Relaxed structures from a DFT study of a Ga vacancy near the interface of pseudomorphic In0.5Ga0.5As on InP(001)

They can include metastable forms and reference structures, such as a clean host or a free molecule. Learned potentials proposed many of the starting structures, and made any amorphous part.

A periodic cell (As56Ga23In72P40, net moment 1 μB), relaxed in r2SCAN:
191
Lattice="11.8138 0 0 0 11.8138 0 0 0 35.5036" pbc="T T T"
As 4.374 1.582 0.771
As 10.282 1.582 0.773
As 1.534 4.348 0.772
As 7.439 4.351 0.775
As 4.375 7.489 0.774
As 10.283 7.487 0.771
As 1.533 10.257 0.773
As 7.441 10.256 0.772
In 0.006 0.018 2.217
In 5.912 0.018 2.213
Ga 2.957 2.97 2.249
Ga 8.865 2.972 2.25
In 0.006 5.924 2.215
In 5.913 5.928 2.221
Ga 2.957 8.878 2.25
Ga 8.866 8.876 2.248
As 1.606 1.481 3.702
As 7.511 1.482 3.697
As 4.306 4.468 3.698
As 10.216 4.469 3.699
As 1.606 7.387 3.699
As 7.514 7.394 3.703
As 4.308 10.377 3.696
As 10.216 10.372 3.698
Ga 2.962 0.025 5.181
Ga 8.865 0.023 5.175
In 0.007 2.98 5.157
In 5.914 2.982 5.153
Ga 2.96 5.932 5.181
Ga 8.869 5.935 5.181
In 0.007 8.884 5.156
In 5.915 8.896 5.159
As 4.326 1.507 6.636
As 10.225 1.501 6.629
As 1.592 4.462 6.639
As 7.499 4.463 6.632
As 4.332 7.41 6.63
As 10.229 7.417 6.641
As 1.603 10.359 6.636
As 7.494 10.383 6.646
In 0.007 0.026 8.099
In 5.922 0.062 8.139
Ga 2.968 2.99 8.093
Ga 8.865 2.985 8.088
In 0.008 5.944 8.124
In 5.925 5.95 8.119
Ga 2.975 8.886 8.097
Ga 8.854 8.896 8.096
As 1.6 1.517 9.55
As 7.495 1.572 9.612
As 4.33 4.461 9.57
As 10.206 4.459 9.564
As 1.623 7.421 9.573
As 7.523 7.423 9.588
As 4.341 10.356 9.578
As 10.225 10.361 9.561
Ga 2.961 0.035 10.997
Ga 8.903 0.071 10.999
In 0.009 3.003 11.015
Ga 2.991 5.943 11.039
In 11.795 8.854 11.039
In 5.933 3.088 11.131
Ga 8.887 5.945 11.07
In 5.913 8.864 11.077
As 1.581 10.381 12.446
As 4.303 1.522 12.466
As 10.216 1.541 12.489
As 1.593 4.476 12.484
As 10.185 7.438 12.533
As 7.473 10.48 12.501
As 7.459 4.632 12.649
As 4.361 7.368 12.557
In 0.005 0.042 13.92
Ga 2.949 2.989 13.916
Ga 8.798 2.991 13.928
In 0.01 5.98 13.936
Ga 2.956 8.909 13.88
In 5.828 0.062 13.999
As 8.507 9.013 14.201
In 6.016 6.219 14.355
As 1.624 1.483 15.399
As 7.494 1.512 15.421
As 4.304 4.435 15.39
As 10.249 4.395 15.379
As 1.636 7.419 15.392
As 4.339 10.252 15.409
As 10.179 10.391 15.384
In 6.173 8.507 16.343
In 11.787 8.829 16.821
Ga 2.963 11.755 16.837
In 0.025 2.912 16.914
In 5.842 2.929 16.869
Ga 2.98 5.903 16.866
Ga 8.801 11.8 16.883
Ga 9.081 5.551 17.14
As 7.358 10.243 18.139
As 4.473 7.344 18.195
As 4.349 1.337 18.322
As 10.261 1.357 18.328
As 1.541 4.516 18.325
As 10.259 7.287 18.322
As 1.501 10.395 18.292
As 7.377 4.434 18.395
In 2.988 8.816 19.796
In 5.906 11.683 19.829
In 2.947 2.926 19.88
In 8.854 2.874 19.938
In 0.007 5.875 19.943
In 5.85 5.95 19.918
In 8.793 8.869 19.858
In 11.809 11.782 19.924
P 7.339 1.39 21.348
P 1.492 7.393 21.348
P 1.46 1.472 21.376
P 4.435 4.387 21.366
P 10.329 4.385 21.384
P 7.369 7.385 21.382
P 4.419 10.272 21.353
P 10.326 10.278 21.358
In 5.902 2.904 22.847
In 2.947 5.88 22.831
In 8.848 5.886 22.846
In 2.953 11.783 22.824
In 8.852 11.769 22.84
In 11.809 2.927 22.882
In 0.002 8.832 22.855
In 5.89 8.838 22.874
P 4.418 1.442 24.324
P 10.319 1.441 24.326
P 1.476 4.417 24.331
P 7.376 4.397 24.316
P 4.414 7.351 24.331
P 10.332 7.356 24.325
P 1.475 10.32 24.321
P 7.377 10.314 24.338
In 2.952 2.932 25.808
In 8.854 2.931 25.81
In 5.902 5.877 25.803
In 11.81 5.889 25.813
In 2.946 8.841 25.81
In 8.859 8.837 25.812
In 5.902 11.796 25.813
In 11.811 11.792 25.807
P 1.47 1.459 27.284
P 7.376 1.46 27.29
P 4.426 4.411 27.287
P 10.332 4.413 27.285
P 1.47 7.368 27.29
P 7.377 7.358 27.282
P 4.424 10.32 27.286
P 10.334 10.321 27.287
In 5.905 2.942 28.771
In 11.813 2.941 28.767
In 2.953 5.895 28.77
In 8.858 5.893 28.77
In 5.906 8.845 28.764
In 11.812 8.849 28.771
In 2.951 11.802 28.77
In 8.859 11.801 28.77
P 4.421 1.476 30.247
P 10.329 1.477 30.246
P 1.479 4.414 30.245
P 7.386 4.414 30.248
P 4.423 7.383 30.245
P 10.327 7.383 30.246
P 1.479 10.322 30.247
P 7.385 10.319 30.244
In 8.862 2.95 31.75
In 2.954 2.951 31.75
In 0.001 5.904 31.709
In 5.908 5.905 31.709
In 2.955 8.857 31.748
In 8.861 8.857 31.749
In 0.001 11.811 31.709
In 5.908 11.81 31.708
P 1.469 1.455 33.208
P 7.376 1.454 33.208
P 4.435 4.455 33.208
P 10.342 4.454 33.208
P 1.47 7.361 33.208
P 7.376 7.362 33.209
P 4.436 10.361 33.208
P 10.342 10.361 33.207
In 2.957 0.006 34.718
In 8.864 0.007 34.719
In 0.003 2.96 34.667
In 5.911 2.962 34.667
In 2.958 5.914 34.719
In 8.864 5.913 34.719
In 0.004 8.867 34.666
In 5.91 8.867 34.667

A periodic cell (As56Ga23In72P40, net moment 1 μB), relaxed in r2SCAN:
191
Lattice="11.8138 0 0 0 11.8138 0 0 0 35.5036" pbc="T T T"
As 4.372 1.56 0.772
As 10.28 1.557 0.775
As 1.532 4.327 0.771
As 7.438 4.327 0.773
As 4.373 7.466 0.773
As 10.278 7.467 0.773
As 1.531 10.234 0.773
As 7.437 10.235 0.771
Ga 2.949 2.939 2.249
Ga 8.855 2.938 2.25
In 5.9 5.891 2.217
In 11.808 5.891 2.213
Ga 2.949 8.845 2.25
Ga 8.853 8.847 2.248
In 5.9 11.799 2.215
In 11.807 11.795 2.221
As 1.599 1.442 3.698
As 7.503 1.441 3.699
As 4.3 4.429 3.702
As 10.208 4.428 3.697
As 1.597 7.347 3.696
As 7.503 7.352 3.698
As 4.3 10.337 3.699
As 10.205 10.329 3.703
In 5.899 2.93 5.157
In 11.805 2.928 5.153
Ga 2.943 5.885 5.181
Ga 8.854 5.887 5.175
In 5.898 8.84 5.156
In 11.804 8.827 5.159
Ga 2.945 11.791 5.181
Ga 8.85 11.789 5.181
As 4.313 1.448 6.639
As 10.219 1.448 6.633
As 1.578 4.404 6.636
As 7.493 4.409 6.629
As 10.225 7.341 6.646
As 4.302 7.365 6.635
As 1.573 10.314 6.631
As 7.49 10.307 6.641
Ga 2.937 2.92 8.093
Ga 8.853 2.926 8.089
In 11.796 5.849 8.139
In 5.898 5.884 8.099
Ga 2.93 8.837 8.097
Ga 8.864 8.828 8.096
In 5.897 11.78 8.123
In 11.793 11.774 8.119
As 1.575 1.449 9.57
As 7.513 1.451 9.565
As 10.224 4.339 9.613
As 4.305 4.393 9.55
As 1.563 7.368 9.578
As 7.493 7.363 9.561
As 4.282 10.303 9.573
As 10.196 10.301 9.588
In 5.896 2.907 11.015
Ga 8.815 5.839 11
Ga 2.944 5.875 10.997
In 5.923 8.87 11.038
Ga 2.914 11.78 11.039
In 11.785 2.822 11.131
In 11.807 8.86 11.077
Ga 8.831 11.778 11.07
As 4.324 7.342 12.445
As 4.312 1.433 12.484
As 1.602 4.387 12.467
As 7.503 4.368 12.489
As 10.247 7.244 12.502
As 7.534 10.283 12.533
As 10.259 1.277 12.648
As 1.544 10.355 12.557
Ga 2.956 2.919 13.917
Ga 8.921 2.918 13.928
In 5.899 5.868 13.92
Ga 2.949 8.814 13.88
In 5.896 11.742 13.935
In 0.078 5.846 13.999
As 9.215 8.71 14.204
In 11.701 11.502 14.355
As 1.6 1.472 15.39
As 7.47 1.513 15.378
As 4.282 4.425 15.399
As 10.225 4.396 15.422
As 7.54 7.331 15.384
As 1.567 7.469 15.409
As 4.269 10.303 15.392
In 11.546 9.213 16.342
Ga 2.943 5.966 16.838
In 5.932 8.893 16.821
Ga 2.925 0.005 16.865
In 0.064 2.979 16.869
In 5.88 2.996 16.914
Ga 8.918 5.922 16.883
Ga 8.638 0.358 17.14
As 10.361 7.478 18.139
As 1.433 10.376 18.194
As 4.365 1.39 18.325
As 7.459 4.549 18.328
As 1.557 4.57 18.322
As 4.405 7.326 18.292
As 7.46 10.434 18.322
As 10.342 1.472 18.395
In 0 6.038 19.829
In 2.918 8.904 19.796
In 5.899 0.032 19.943
In 2.959 2.98 19.881
In 8.866 3.032 19.938
In 5.911 5.938 19.924
In 8.927 8.851 19.858
In 0.056 11.769 19.917
P 10.382 4.515 21.348
P 4.415 10.326 21.348
P 1.472 1.518 21.366
P 7.391 1.521 21.384
P 4.446 4.434 21.376
P 1.487 7.447 21.353
P 7.394 7.441 21.358
P 10.352 10.335 21.382
In 2.959 0.025 22.831
In 8.872 0.019 22.846
In 0.005 3.001 22.847
In 2.953 5.936 22.824
In 8.868 5.95 22.84
In 5.912 2.978 22.882
In 0.016 8.881 22.874
In 5.904 8.887 22.855
P 4.43 1.488 24.331
P 10.344 1.508 24.317
P 1.489 4.463 24.324
P 7.401 4.465 24.326
P 4.431 7.399 24.321
P 10.344 7.405 24.338
P 1.492 10.368 24.331
P 7.388 10.363 24.325
In 0.005 0.028 25.804
In 5.91 0.016 25.813
In 2.955 2.974 25.808
In 8.866 2.974 25.81
In 0.005 5.923 25.813
In 5.91 5.928 25.807
In 2.961 8.878 25.81
In 8.861 8.883 25.812
P 1.481 1.494 27.287
P 7.388 1.493 27.285
P 4.437 4.447 27.284
P 10.344 4.445 27.29
P 1.482 7.399 27.286
P 7.387 7.399 27.287
P 4.437 10.351 27.29
P 10.344 10.361 27.282
In 2.954 0.011 28.77
In 8.862 0.013 28.77
In 0.002 2.964 28.771
In 5.908 2.965 28.767
In 2.956 5.918 28.77
In 8.861 5.918 28.77
In 0.001 8.874 28.764
In 5.909 8.87 28.771
P 4.428 1.493 30.245
P 10.335 1.493 30.248
P 1.486 4.43 30.247
P 7.392 4.429 30.246
P 4.428 7.398 30.247
P 10.335 7.401 30.244
P 1.484 10.337 30.245
P 7.393 10.337 30.246
In -0.001 0.002 31.709
In 5.906 0.003 31.709
In 2.953 2.956 31.75
In 8.859 2.957 31.75
In 5.906 5.909 31.709
In 11.813 5.91 31.708
In 2.952 8.863 31.748
In 8.86 8.863 31.749
P 1.471 1.452 33.208
P 7.378 1.453 33.208
P 4.437 4.453 33.208
P 10.344 4.453 33.208
P 1.471 7.36 33.208
P 7.378 7.36 33.207
P 4.436 10.36 33.208
P 10.344 10.36 33.209
In 5.904 2.948 34.667
In 11.81 2.946 34.667
In 2.95 5.902 34.718
In 8.856 5.901 34.719
In 5.903 8.854 34.666
In 11.81 8.854 34.667
In 2.949 11.808 34.719
In 8.857 11.808 34.719

A periodic cell (As56Ga23In72P40, charge +1), relaxed in r2SCAN:
191
Lattice="11.8138 0 0 0 11.8138 0 0 0 35.5036" pbc="T T T"
As 4.371 1.593 0.774
As 10.279 1.592 0.773
As 1.531 4.357 0.773
As 7.435 4.361 0.777
As 4.372 7.498 0.773
As 10.277 7.501 0.774
As 1.529 10.266 0.774
As 7.439 10.265 0.772
In 0.006 0.033 2.212
In 5.914 0.031 2.207
Ga 2.956 2.985 2.248
Ga 8.865 2.985 2.245
In 0.005 5.939 2.206
In 5.912 5.942 2.217
Ga 2.957 8.891 2.245
Ga 8.864 8.894 2.249
As 1.603 1.498 3.704
As 7.511 1.497 3.696
As 4.304 4.486 3.7
As 10.214 4.489 3.695
As 1.604 7.402 3.696
As 7.51 7.412 3.706
As 4.308 10.394 3.693
As 10.214 10.397 3.703
In 0.007 3.007 5.148
In 5.916 2.999 5.143
In 0.011 8.906 5.143
Ga 2.968 0.045 5.172
Ga 8.867 0.053 5.177
Ga 2.956 5.952 5.177
Ga 8.868 5.954 5.172
In 5.913 8.918 5.154
As 4.326 1.532 6.634
As 10.221 1.549 6.639
As 1.589 4.484 6.645
As 7.498 4.484 6.629
As 4.324 7.435 6.631
As 10.233 7.438 6.632
As 1.607 10.38 6.628
As 7.494 10.408 6.645
In 0.024 0.07 8.07
In 5.929 0.095 8.128
Ga 2.969 3.013 8.089
Ga 8.861 3.033 8.102
In 0.007 5.973 8.118
In 5.912 5.96 8.101
Ga 2.972 8.913 8.092
Ga 8.861 8.916 8.074
As 10.228 10.407 9.523
As 1.605 1.545 9.556
As 7.491 1.614 9.618
As 4.324 4.483 9.579
As 10.204 4.517 9.6
As 1.624 7.441 9.584
As 7.509 7.447 9.562
As 4.342 10.391 9.566
Ga 2.986 0.074 10.993
Ga 8.918 0.111 10.965
In 0.013 3.031 11.014
Ga 2.993 5.963 11.049
In 5.9 8.88 11.041
In 0.036 8.977 10.986
In 5.932 3.124 11.143
Ga 8.818 5.981 11.069
As 7.552 10.435 12.433
As 4.347 1.516 12.488
As 10.222 1.562 12.48
As 1.586 4.505 12.497
As 10.246 7.504 12.485
As 1.621 10.424 12.459
As 4.378 7.388 12.555
As 7.447 4.677 12.69
In 0.026 0.078 13.91
Ga 2.97 3.002 13.921
Ga 8.805 3.004 13.921
Ga 2.972 8.912 13.877
In 5.891 0.007 13.989
In 0.016 5.99 14.003
As 8.735 8.866 13.959
In 6.013 6.288 14.392
As 10.241 10.327 15.313
As 1.643 1.497 15.401
As 7.512 1.501 15.404
As 4.333 4.441 15.393
As 10.242 4.394 15.391
As 1.669 7.421 15.41
As 4.354 10.246 15.412
In 5.977 8.416 16.523
In 0.002 8.814 16.842
Ga 8.798 11.728 16.815
Ga 2.974 11.755 16.834
In 0.01 2.881 16.92
In 5.854 2.908 16.866
Ga 2.953 5.84 16.875
Ga 9.083 5.549 17.159
As 7.361 10.183 18.101
As 4.358 1.325 18.319
As 10.24 1.295 18.288
As 1.519 4.474 18.337
As 4.376 7.248 18.299
As 10.276 7.275 18.327
As 1.513 10.398 18.294
As 7.38 4.417 18.393
In 2.944 8.817 19.849
In 5.906 11.645 19.809
In 8.851 2.829 19.923
In 2.946 2.898 19.893
In 8.796 8.839 19.861
In 11.798 11.768 19.925
In 0.002 5.848 19.961
In 5.864 5.896 19.965
P 7.333 1.353 21.331
P 1.452 1.449 21.376
P 10.318 4.347 21.373
P 4.424 4.352 21.386
P 1.469 7.368 21.372
P 7.37 7.367 21.388
P 4.424 10.257 21.354
P 10.318 10.26 21.352
In 8.847 11.75 22.845
In 2.949 11.765 22.831
In 5.901 2.865 22.854
In 11.803 2.908 22.889
In 2.943 5.86 22.851
In 8.847 5.856 22.851
In 5.889 8.82 22.886
In 11.795 8.815 22.872
P 4.411 1.42 24.33
P 10.312 1.423 24.326
P 1.466 4.398 24.335
P 7.369 4.372 24.312
P 4.41 7.336 24.335
P 10.319 7.334 24.33
P 1.467 10.303 24.319
P 7.372 10.299 24.34
In 2.947 2.917 25.815
In 8.851 2.916 25.816
In 5.899 5.859 25.807
In 11.805 5.875 25.822
In 2.94 8.828 25.816
In 8.851 8.821 25.822
In 5.898 11.779 25.823
In 11.806 11.778 25.812
P 1.463 1.447 27.286
P 7.37 1.449 27.292
P 4.42 4.4 27.288
P 10.325 4.401 27.287
P 7.368 7.344 27.284
P 1.463 7.357 27.291
P 4.417 10.308 27.29
P 10.328 10.309 27.287
In 5.902 2.934 28.775
In 11.809 2.933 28.771
In 2.949 5.887 28.774
In 8.855 5.885 28.775
In 5.901 8.835 28.769
In 11.808 8.842 28.775
In 2.947 11.794 28.775
In 8.857 11.793 28.774
P 4.415 1.471 30.248
P 10.323 1.472 30.248
P 1.473 4.409 30.247
P 4.416 7.378 30.248
P 10.322 7.378 30.247
P 1.474 10.317 30.249
P 7.38 10.313 30.244
P 7.38 4.409 30.25
In 5.905 5.903 31.711
In 11.812 5.903 31.71
In 8.858 8.856 31.75
In 5.906 11.809 31.709
In 11.812 11.811 31.71
In 2.951 2.95 31.75
In 8.859 2.949 31.752
In 2.952 8.857 31.751
P 1.466 1.457 33.21
P 7.372 1.456 33.21
P 4.431 4.457 33.209
P 10.338 4.457 33.21
P 1.465 7.363 33.21
P 7.372 7.364 33.21
P 4.432 10.363 33.209
P 10.338 10.364 33.208
In 2.956 0.013 34.717
In 8.864 0.013 34.716
In 0.002 2.966 34.664
In 5.909 2.967 34.666
In 2.956 5.92 34.718
In 8.862 5.921 34.719
In 0.002 8.874 34.664
In 5.91 8.873 34.665

A periodic cell (As56Ga23In72P40, charge -1), relaxed in r2SCAN:
191
Lattice="11.8138 0 0 0 11.8138 0 0 0 35.5036" pbc="T T T"
As 4.382 1.565 0.767
As 10.29 1.564 0.773
As 1.541 4.333 0.771
As 7.449 4.335 0.771
As 4.384 7.472 0.774
As 10.293 7.468 0.766
As 1.541 10.24 0.77
As 7.449 10.238 0.772
In 0.011 5.902 2.221
In 5.922 5.906 2.224
Ga 8.874 8.849 2.248
In 0.011 11.808 2.222
In 5.915 11.811 2.217
Ga 2.964 2.948 2.25
Ga 8.87 2.949 2.253
Ga 2.963 8.857 2.253
As 1.616 1.454 3.698
As 7.519 1.455 3.695
As 4.319 4.438 3.693
As 10.225 4.44 3.7
As 1.614 7.363 3.698
As 7.53 7.361 3.701
As 10.226 10.338 3.693
As 4.315 10.351 3.696
In 0.015 2.946 5.163
In 5.92 2.95 5.162
Ga 2.974 5.902 5.179
Ga 8.88 5.897 5.196
In 0.01 8.848 5.168
In 5.929 8.865 5.154
Ga 2.966 11.809 5.19
Ga 8.87 11.798 5.172
As 10.237 1.45 6.617
As 4.337 1.469 6.64
As 1.61 4.427 6.626
As 7.512 4.415 6.641
As 4.353 7.375 6.617
As 1.605 10.328 6.638
As 7.503 10.345 6.641
As 10.237 7.379 6.652
In 5.929 0.013 8.149
Ga 8.876 2.911 8.095
Ga 2.978 2.958 8.099
In 0.03 5.897 8.128
In 5.944 5.92 8.125
Ga 2.994 8.851 8.086
Ga 8.853 8.858 8.114
In 11.812 11.794 8.121
As 1.605 1.48 9.546
As 10.228 4.387 9.53
As 1.668 7.374 9.547
As 7.515 1.485 9.631
As 4.349 4.424 9.565
As 7.536 7.38 9.599
As 4.34 10.316 9.58
As 10.232 10.302 9.583
Ga 2.954 -0.001 11.009
In 0.011 2.951 11.027
In -0.001 8.746 11.026
In 5.959 3.041 11.114
Ga 3.022 5.913 11.053
Ga 8.97 5.897 11.054
In 5.898 8.811 11.089
Ga 8.895 11.78 11.071
As 1.558 10.339 12.434
As 4.288 1.522 12.452
As 10.217 1.485 12.503
As 1.599 4.448 12.473
As 10.157 7.438 12.502
As 7.49 4.585 12.589
As 4.386 7.319 12.603
As 7.407 10.381 12.591
Ga 2.96 3 13.923
Ga 8.795 2.971 13.908
In 11.803 5.995 13.851
Ga 2.944 8.885 13.872
In 5.799 0.075 13.993
In 11.779 11.773 13.955
In 6.23 6.277 14.372
As 8.18 8.89 14.471
As 10.235 4.417 15.341
As 4.356 4.492 15.33
As 1.572 1.505 15.382
As 7.482 1.514 15.424
As 1.597 7.419 15.373
As 4.237 10.33 15.404
As 10.077 10.328 15.399
In 6.17 8.833 16.438
In 5.817 2.951 16.843
Ga 3.01 5.942 16.802
In 11.755 8.85 16.806
Ga 2.894 11.812 16.842
Ga 8.831 0.028 16.894
In 0.016 2.978 16.892
Ga 9.008 5.598 17.051
As 4.503 7.399 18.145
As 4.324 1.372 18.321
As 10.279 1.417 18.333
As 1.558 4.574 18.295
As 10.218 7.299 18.296
As 1.477 10.407 18.295
As 7.385 10.398 18.273
As 7.365 4.447 18.375
In 3.004 8.847 19.767
In 11.804 -0.001 19.919
In 8.854 2.921 19.928
In 2.934 2.974 19.863
In 11.811 5.914 19.904
In 5.856 5.987 19.878
In 8.802 8.893 19.868
In 5.884 11.788 19.894
P 1.49 7.428 21.326
P 1.459 1.508 21.373
P 7.344 1.471 21.388
P 4.431 4.436 21.351
P 10.335 4.427 21.379
P 7.361 7.41 21.381
P 4.407 10.308 21.361
P 10.328 10.313 21.371
In 2.943 0.004 22.822
In 2.938 5.916 22.812
In 8.849 5.92 22.837
In 0.012 8.863 22.845
In 8.846 11.803 22.84
In 5.892 2.971 22.857
In 11.804 2.959 22.872
In 5.884 8.868 22.865
P 4.416 1.477 24.322
P 10.32 1.471 24.329
P 1.477 4.446 24.326
P 7.38 4.442 24.33
P 4.409 7.377 24.328
P 10.338 7.387 24.321
P 1.475 10.349 24.328
P 7.374 10.339 24.337
In 5.898 0.009 25.805
In 11.807 0.003 25.806
In 2.947 2.958 25.803
In 8.852 2.956 25.807
In 5.896 5.911 25.805
In 11.808 5.913 25.805
In 2.945 8.865 25.807
In 8.859 8.861 25.805
P 1.471 1.479 27.285
P 7.377 1.478 27.288
P 4.427 4.431 27.287
P 10.335 4.433 27.285
P 1.471 7.386 27.289
P 7.38 7.383 27.285
P 4.427 10.341 27.286
P 10.334 10.339 27.288
In 2.95 0.003 28.768
In 8.857 0.002 28.768
In 5.903 2.956 28.768
In 11.811 2.956 28.765
In 2.951 5.909 28.768
In 8.857 5.907 28.768
In 5.906 8.864 28.763
In 11.811 8.863 28.768
P 4.424 1.484 30.247
P 10.332 1.484 30.244
P 1.482 4.422 30.245
P 7.389 4.421 30.246
P 4.426 7.392 30.243
P 10.331 7.391 30.246
P 1.482 10.329 30.246
P 7.389 10.329 30.246
In 0.001 0 31.708
In 5.908 0 31.709
In 2.955 2.954 31.75
In 8.862 2.952 31.748
In 0.002 5.907 31.708
In 5.908 5.908 31.707
In 2.956 8.86 31.747
In 8.861 8.86 31.749
P 1.474 1.452 33.206
P 7.382 1.451 33.207
P 10.348 4.449 33.205
P 4.441 4.452 33.206
P 1.477 7.358 33.205
P 7.381 7.358 33.207
P 4.441 10.357 33.206
P 10.347 10.358 33.206
In 0.005 2.951 34.669
In 5.914 2.954 34.668
In 2.96 5.905 34.722
In 8.866 5.903 34.718
In 0.007 8.858 34.666
In 5.912 8.858 34.669
In 2.958 11.811 34.718
In 8.866 11.811 34.722

A periodic cell (As56Ga23In72P40, charge -1, net moment 2 μB), relaxed in r2SCAN:
191
Lattice="11.8138 0 0 0 11.8138 0 0 0 35.5036" pbc="T T T"
As 4.373 1.57 0.773
As 10.281 1.569 0.773
As 1.532 4.338 0.773
As 7.439 4.338 0.773
As 4.374 7.476 0.773
As 10.28 7.476 0.774
As 1.531 10.245 0.773
As 7.44 10.245 0.774
In 5.906 0 2.22
In 11.812 -0.001 2.221
In 0 5.907 2.22
In 5.908 5.908 2.221
Ga 2.953 2.954 2.253
Ga 8.86 2.954 2.252
Ga 2.953 8.861 2.252
Ga 8.86 8.861 2.253
As 1.602 1.461 3.7
As 7.509 1.46 3.699
As 4.304 4.447 3.7
As 10.211 4.447 3.699
As 1.602 7.368 3.699
As 7.506 7.371 3.702
As 4.304 10.353 3.699
As 10.213 10.35 3.702
Ga 2.953 -0.001 5.185
In 5.908 2.954 5.16
In 11.812 2.953 5.16
Ga 2.953 5.908 5.185
Ga 8.864 5.912 5.183
In 0.003 8.859 5.167
In 5.902 8.862 5.167
Ga 8.856 11.809 5.183
As 4.319 1.474 6.635
As 10.226 1.469 6.63
As 1.586 4.433 6.635
As 7.493 4.438 6.63
As 4.31 7.384 6.642
As 10.226 7.385 6.639
As 1.596 10.337 6.642
As 7.493 10.336 6.639
Ga 2.953 2.954 8.098
Ga 8.86 2.954 8.085
In 0.003 5.912 8.129
In 5.908 5.915 8.124
Ga 2.953 8.861 8.125
Ga 8.86 8.861 8.113
In 5.902 11.809 8.129
In 11.811 11.806 8.124
As 1.6 1.481 9.564
As 7.496 1.5 9.556
As 4.306 4.427 9.564
As 10.223 4.407 9.556
As 1.579 7.403 9.597
As 7.507 7.388 9.575
As 4.327 10.318 9.597
As 10.212 10.334 9.575
Ga 8.846 0.015 11.039
Ga 2.968 5.925 11.042
Ga 8.874 5.892 11.039
Ga 2.937 11.797 11.042
In 0.003 2.948 11.052
In 5.902 2.959 11.052
In 11.75 8.842 11.112
In 5.969 8.879 11.111
As 4.315 1.454 12.488
As 10.243 1.456 12.498
As 1.59 4.453 12.488
As 7.477 4.451 12.498
As 4.351 7.359 12.513
As 10.124 7.371 12.541
As 1.554 10.362 12.513
As 7.595 10.35 12.541
Ga 2.953 2.954 13.94
Ga 8.86 2.954 13.909
Ga 2.953 8.861 13.91
In 11.773 5.923 13.973
In 5.946 11.799 13.973
In 5.98 5.963 14.086
In 11.74 11.758 14.086
As 7.717 7.527 15.239
As 10.003 10.194 15.239
As 1.604 1.496 15.405
As 7.515 1.518 15.418
As 4.302 4.412 15.404
As 10.204 4.39 15.418
As 1.574 7.434 15.402
As 4.332 10.288 15.402
Ga 2.944 5.926 16.824
Ga 8.789 5.941 16.774
In 6.012 8.792 16.803
In 11.708 8.93 16.804
Ga 2.962 11.796 16.825
Ga 8.931 11.781 16.774
In 0.004 2.949 16.904
In 5.902 2.959 16.904
As 4.363 1.369 18.319
As 10.271 1.378 18.322
As 1.543 4.538 18.319
As 7.449 4.529 18.322
As 4.393 7.301 18.282
As 10.26 7.283 18.28
As 1.514 10.421 18.282
As 7.46 10.438 18.28
In 2.953 8.861 19.831
In 8.86 8.861 19.839
In 2.953 2.954 19.868
In 8.86 2.954 19.869
In 5.901 5.91 19.907
In 11.802 5.928 19.899
In 0.006 11.811 19.907
In 5.918 11.793 19.899
P 1.47 1.499 21.377
P 7.376 1.49 21.373
P 4.437 4.409 21.377
P 10.344 4.418 21.373
P 1.477 7.41 21.363
P 7.376 7.411 21.368
P 4.429 10.311 21.363
P 10.344 10.31 21.368
In 2.95 5.909 22.825
In 8.856 5.913 22.824
In 2.956 11.813 22.825
In 8.864 11.809 22.824
In 5.908 2.949 22.866
In 11.811 2.959 22.866
In 0.003 8.862 22.861
In 5.903 8.86 22.861
P 4.424 1.468 24.333
P 10.331 1.47 24.33
P 1.482 4.44 24.333
P 7.389 4.438 24.33
P 4.423 7.377 24.332
P 10.333 7.378 24.33
P 1.483 10.345 24.332
P 7.387 10.343 24.33
In 0 0.001 25.805
In 5.908 -0.001 25.807
In 2.953 2.954 25.806
In 8.86 2.954 25.805
In 5.906 5.906 25.805
In 11.812 5.909 25.807
In 2.953 8.861 25.807
In 8.86 8.861 25.804
P 1.475 1.477 27.291
P 7.382 1.477 27.29
P 4.431 4.431 27.291
P 10.338 4.431 27.29
P 1.474 7.384 27.291
P 7.382 7.383 27.289
P 4.432 10.337 27.291
P 10.338 10.338 27.289
In 2.953 0 28.768
In 8.86 0 28.768
In -0.001 2.954 28.767
In 5.907 2.954 28.767
In 2.953 5.907 28.768
In 8.86 5.907 28.768
In -0.001 8.862 28.766
In 5.907 8.86 28.766
P 4.424 1.485 30.249
P 10.331 1.485 30.249
P 1.482 4.423 30.249
P 7.389 4.423 30.249
P 4.424 7.392 30.249
P 10.331 7.392 30.248
P 1.482 10.33 30.249
P 7.389 10.329 30.248
In 0 0 31.708
In 5.907 0 31.708
In 2.953 2.954 31.749
In 8.86 2.954 31.749
In -0.001 5.908 31.708
In 5.906 5.907 31.708
In 2.953 8.861 31.749
In 8.86 8.861 31.748
P 1.47 1.454 33.209
P 7.377 1.454 33.209
P 4.436 4.454 33.209
P 10.343 4.454 33.209
P 1.47 7.361 33.21
P 7.377 7.361 33.209
P 4.436 10.361 33.21
P 10.342 10.361 33.209
In 2.953 0 34.72
In 8.86 0.001 34.72
In 0 2.954 34.668
In 5.906 2.954 34.668
In 2.953 5.907 34.72
In 8.86 5.907 34.72
In 5.907 8.861 34.668
In 11.813 8.861 34.668
